formula & case & method & Bader charge of Hf (one atom 3.0 Å from the defect's centre) [e] & Bader charge of O (mean over 3 atoms 3.2 Å from the defect's centre) [e] & Bader charge of Hf (one atom 3.3 Å from the defect's centre) [e] & Bader charge of O (mean over 2 atoms 3.4 Å from the defect's centre, the lower in value of 2 sorts there) [e] & Bader charge of O (one atom 3.4 Å from the defect's centre, the higher in value of 2 sorts there) [e] & Bader charge of O (one atom 4.2 Å from the defect's centre) [e] \\
\hline
m-hafnium dioxide & pair made of Ti substituting for Hf and N substituting for O, charge state +3, at the O site coordinated by 3 Hf at 2.04–2.14 Å & r2SCAN & 2.63 & -1.31 & 2.64 & -1.33 & -1.29 & -1.35 \\